Computed values

Crystal  Symmetry  Case  Functional  Remark  Result
selenium  No. 152  uniaxial strain ∥ [112̄0]: -2%  PET-OMAD-S+D3(BJ) (machine-learned potential)  -  strain energy per atom 1.246 meV atom⁻¹; σ_uniaxial (tensile > 0) -1.056 GPa
CoAg  No. 187  uniaxially strained by -3.6% along [11̄00], zero transverse strain  SevenNet-0 (machine-learned potential)  -  strain energy per atom 14.90 meV atom⁻¹; σ_uniaxial (tensile > 0) -9.701 GPa
ordered Cd₀.₈₇₅Hg₀.₁₂₅S  No. 8  under biaxial strain of +2% in the (010) plane  Stillinger-Weber (force field)  -  strain energy per atom 7.875 meV atom⁻¹; mean biaxial stress (tension positive) 2.497 GPa
ordered In₀.₇₅Ga₀.₂₅N  No. 156  under biaxial strain of +0.5% in the (0001) plane  GFN1-xTB (tight binding)  -  strain energy per atom 0.356 meV atom⁻¹; mean biaxial stress (tension positive) 0.704 GPa
GdCuSb₂  No. 129  under biaxial strain of -1% in the (100) plane  CHGNet 0.3.0 (machine-learned potential)  -  strain energy per atom 0.888 meV atom⁻¹; mean biaxial stress (tension positive) -0.632 GPa
Li3Cd  Fm-3m  +1.5% uniaxial strain along [111]  LDA  -  strain energy per atom 0.661 meV atom⁻¹; σ_uniaxial (tensile > 0) 0.854 GPa
SnSi₅  No. 156  [0001]–[112̄0] shear strain: +2.4%  GFN1-xTB (tight binding)  -  strain energy per atom 1.290 meV atom⁻¹; tangential stress 0.738 GPa
GeBi₄Te₇  No. 164  under biaxial strain of -3% in the (0001) plane  GFN1-xTB (tight binding)  -  strain energy per atom 8.678 meV atom⁻¹; mean biaxial stress (tension positive) -1.656 GPa
h-BN  P63/mmc  +1.5% biaxial strain in the (0001) plane  rev-vdW-DF2  -  strain energy per atom 12.90 meV atom⁻¹; mean biaxial stress (tension positive) 14.90 GPa
Co₂FeAl  No. 225  uniaxial strain ∥ [001]: +0.5%  CHGNet 0.3.0 (machine-learned potential)  -  strain energy per atom 0.046 meV atom⁻¹; σ_uniaxial (tensile > 0) 0.237 GPa
PtPdSi2  Pmc21  -1% uniaxial strain along [001]  PET-MAD-S 1.6 (machine-learned potential)  -  strain energy per atom 0.694 meV atom⁻¹; σ_uniaxial (tensile > 0) -1.494 GPa
cubic barium zirconate  -  uniaxially strained by +1.6% along [111], zero transverse strain  LDA  -  strain energy per atom 3.051 meV atom⁻¹; σ_uniaxial (tensile > 0) 4.520 GPa
HfNCl  R-3m  +2.4% biaxial strain in the (0001) plane, other dimensions held  PBE+D3(BJ)  -  strain energy per atom 15.09 meV atom⁻¹; mean biaxial stress (tension positive) 5.570 GPa
ordered Cd₀.₅Zn₀.₅S  No. 156  uniaxial strain ∥ [112̄0]: +1%  PBEsol  doubtful: it includes the strain energy of another functional's geometry  strain energy per atom 1.879 meV atom⁻¹
Ga₆Al₂NP₇  No. 6  under biaxial strain of +1.6% in the (100) plane, other dimensions fixed  MACE-MPA-0+D3(BJ) (machine-learned potential)  -  strain energy per atom 6.240 meV atom⁻¹; mean biaxial stress (tension positive) 3.181 GPa
Mn2SSe  C222  +2.25% shear strain between [001] and [100]  PBE  -  strain energy per atom 0.650 meV atom⁻¹; tangential stress 0.441 GPa
cubic Sc2O3  Ia-3  +1.12% shear strain between [001] and [110]  PET-OMAD-S (machine-learned potential)  -  strain energy per atom 0.393 meV atom⁻¹; tangential stress 0.958 GPa
InGaS₃  No. 161  under biaxial strain of -1.5% in the (0001) plane  SevenNet-l3i5+D3(BJ) (machine-learned potential)  -  strain energy per atom 5.155 meV atom⁻¹; mean biaxial stress (tension positive) -2.762 GPa
Ru3Co2Ga5  R-3m  +3% biaxial strain in the (0001) plane, other dimensions held  SevenNet-0 (machine-learned potential)  -  strain energy per atom 26.12 meV atom⁻¹; mean biaxial stress (tension positive) 9.478 GPa
GeSi₅  No. 119  under biaxial strain of -2.25% in the (001) plane  LDA  -  strain energy per atom 11.22 meV atom⁻¹; mean biaxial stress (tension positive) -4.035 GPa
hafnium germanate  No. 88  uniaxial strain ∥ [110]: +1.5%  SevenNet-0 (machine-learned potential)  -  strain energy per atom 1.619 meV atom⁻¹; σ_uniaxial (tensile > 0) 3.278 GPa
ReO3-type tungsten trioxide  -  under biaxial strain of -0.5% in the (001) plane  rSCAN  -  strain energy per atom 1.803 meV atom⁻¹; mean biaxial stress (tension positive) -3.649 GPa
ordered Ge₁.₅Sn₁.₅N₄  No. 166  under biaxial strain of -2% in the (112̄0) plane  SevenNet-l3i5 (machine-learned potential)  -  strain energy per atom 11.19 meV atom⁻¹; mean biaxial stress (tension positive) -7.614 GPa
HfNbTi₂O₈  No. 8  under biaxial strain of +1.5% in the (001) plane  PBE  -  strain energy per atom 5.578 meV atom⁻¹; mean biaxial stress (tension positive) 4.347 GPa
cubic indium nitride  -  uniaxial strain ∥ [110]: +1.5%  PBE  -  strain energy per atom 1.548 meV atom⁻¹; σ_uniaxial (tensile > 0) 2.026 GPa
ordered Ge₀.₂₅Si₀.₇₅  No. 8  under biaxial strain of -3% in the (001) plane  PET-OMAD-S (machine-learned potential)  -  strain energy per atom 22.09 meV atom⁻¹; mean biaxial stress (tension positive) -5.899 GPa
rocksalt scandium nitride  No. 225  under biaxial strain of -2.25% in the (001) plane, other dimensions fixed  PBE  -  strain energy per atom 20.43 meV atom⁻¹; mean biaxial stress (tension positive) -12.98 GPa
Zn₄WO₇  No. 216  under biaxial strain of +1% in the (111) plane  PBE  doubtful: it includes the strain energy of another functional's geometry  strain energy per atom -9.318 meV atom⁻¹
ordered Cd₀.₅Hg₀.₅S₀.₅Se₀.₅  No. 156  uniaxial strain ∥ [112̄0]: +1.5%  PET-OMat-S (machine-learned potential)  -  strain energy per atom 0.859 meV atom⁻¹; σ_uniaxial (tensile > 0) 0.647 GPa
titanium monosilicide  No. 65  under biaxial strain of -1.5% in the (001) plane  PET-OMAD-S (machine-learned potential)  -  strain energy per atom 4.997 meV atom⁻¹; mean biaxial stress (tension positive) -3.821 GPa
ordered Sn₀.₂₅Si₀.₇₅O₂  No. 65  under biaxial strain of +2% in the (001) plane, other dimensions fixed  PBE  doubtful  strain energy per atom 9.556 meV atom⁻¹
Ba₂TiSnO₆  No. 123  under biaxial strain of -1% in the (110) plane  PBE  -  strain energy per atom 3.016 meV atom⁻¹; mean biaxial stress (tension positive) -3.292 GPa